{"formula": "NiCl2(10-14) facet", "case": "reaction Ni(CH3COO)2* → Ni vacancy + Ni(CH3COO)2(g) at a top Ni atom (originally bonded to 5 Cl), surface unit cell of 1.44 nm²", "xc": "r2SCAN+rVV10", "remark": "not checked against measurements; a structure isn't fully relaxed; another spin state is close in energy", "E_des(etch product) [eV]": 3.15}
{"formula": "added boron atom in amorphous TiSi", "case": "in one cell, at the most stable site, with nearby atoms Si 2.06, Si 2.08, Ti 2.19, Ti 2.26, Ti 2.27, Ti 2.37, Ti 2.38 Å away, without zero-point energy", "xc": "PBEsol on rescaled r2SCAN geometries", "remark": "not checked against measurements; a learned potential made the glass", "solution energy per atom at the lowest-energy site, referenced to α-rhombohedral B [eV]": -0.80}
{"formula": "cubic yttria", "case": "N at the O position next to N at the O position, charge +2, spin 1, about C2 symmetry, nucleus: O with 4 Y at 2.28 to 2.32 Å, 2.92 Å from the atom with the most spin, mean of 2 alike", "xc": "HSE06", "l = 1 component of the spin population in the atom's PAW sphere [electrons]": 0.011}
{"formula": "SiH3N(CH3)2* on Co/Si-terminated CoSi(100) with 1.9 EtCp/nm²", "case": "1.56 nm² surface supercell", "xc": "rev-vdW-DF2", "remark": "an adsorbed state may be short-lived; it may split as it lands", "max. Si-H bond length (adsorbate) [Å]": 1.82}
{"formula": "amorphous oxide with a metal composition of In:Ga:Zn = 2:1:2", "case": "O atom (bonded to 2 In and 2 Ga; 2.72 Å from the defect) at an O vacancy with one H 3.2 Å away (charge -1; as H on metal; the missing O was bonded to 1 In, 1 Ga and 2 Zn; the metals nearest to the vacant site are Ga at 1.5 Å, In at 1.9 Å, Zn at 2.2 Å, In at 3.0 Å and In at 3.6 Å)", "xc": "LAK on r2SCAN geometries", "remark": "such values missed their lab check; a learned potential made the glass; metals trap two of the electrons, and in HSE06 such forms are almost never as stable as charge +1", "¹⁷O quadrupolar coupling constant C_Q [MHz]": -2.66}
{"formula": "the gas-phase ion-pair formation e⁻ + LaCl2(OEt) → LaCl(OEt)⁺ + Cl⁻ + e⁻", "xc": "CCSD(T)//ωB97X-D3(BJ)", "remark": "not checked against measurements", "minimum energy thermochemically required for the reaction at 0 K [eV]": 7.00}
{"formula": "interstitial O near the interface of SiO2 on Si(111)", "case": "5.6 Å into the amorphous SiO2 from interface 2, bonded to 2 Si at charge 0, bonded to 2 Si at charge -2", "xc": "r²SCAN", "remark": "one site in one model; the defect moves or rebonds away from this site; its depth differs with its charge; the same calculation in HSE06 missed its lab check", "effective U for charge state -1 [eV]": -0.16}
{"formula": "alpha-quartz silicon dioxide", "sg": "P3221, #154", "case": "C at the O position next to S at the O position, charge +1, spin 1/2, about C1 symmetry, nucleus: Si with 3 O at 1.58 to 1.60 Å and 1 S at 2.27 Å, 3.61 Å from the atom with the most spin", "xc": "r2SCAN on HSE06 geometries", "remark": "the isotropic part lacks core polarization", "isotropic HFCC of ²⁹Si [MHz]": -80.6, "axial spin-dipolar term b of the ²⁹Si A-tensor (A∥ = a_iso + 2b) [MHz]": -6.09}
{"formula": "aqueous conversion of [Ba(NH3)(OH)(H2O)5]⁺ (capped octahedral, singlet) to [Ba(NH3)(OH)(H2O)6]⁺ (dodecahedral, singlet)", "case": "stoichiometry completed with H₂O(l)", "xc": "ωB97M-V/SMD//B3LYP-D4 with 12 explicit outer waters and a learned potential's vibrations", "remark": "not checked against measurements; unsure by about 10 kJ/mol", "standard free energy change ΔG° at 25 °C [kJ mol⁻¹]": 6.0}
{"formula": "a free-standing (112) film of 8 cation layers cut from tetragonal (P42/nmc) HfO2", "case": "indexed on a 3.6 × 3.6 × 5.2 Å cell, with 3 HCl taken up on each face per 36 Å² cell", "xc": "r2SCAN+rVV10", "remark": "not checked against measurements; it may have no barrier to the lower form; sensitive to the arrangement of H; only metastable", "average cation–OH bond length for OH coordinated to 3 cations on the higher-vacuum-level face [Å]": 2.26, "mean net charge per OH from Bader analysis (bound to 3 cations, higher-vacuum-level face) [e]": -0.69, "average cation–H2O bond length for H2O coordinated to 1 cation on the higher-vacuum-level face [Å]": 2.15, "average Bader charge q(H2O) at sites with 1 nearest-neighbour cation on the face of higher vacuum level [e]": 0.01}
{"formula": "bilayer of H-WSeTe (Se-W-Te from the bottom) on H-WSeTe (Te-W-Se from the bottom) in AbA BaB stacking", "case": "stacking listed bottom to top, anions in uppercase", "xc": "LDA", "remark": "not checked against measurements", "valence-band maximum (VBM) vs. vacuum above the slab [eV]": -4.314, "conduction band edge with respect to the vacuum level above the slab [eV]": -3.578}
{"formula": "atomic I adsorbed on Al-terminated θ-CuAl2(001) precovered with 3.4 CH3CH(CH2)CH3 per nm²", "case": "1.46 nm² surface supercell", "xc": "r2SCAN+rVV10//rev-vdW-DF2", "remark": "the same calculation in rev-vdW-DF2 missed its lab check on clean surfaces; the surface itself rearranges", "adsorption energy ΔE_ads (exothermic negative) [eV]": -2.87, "shift in adsorption energy vs. the clean surface (positive if weaker) [eV]": 0.11}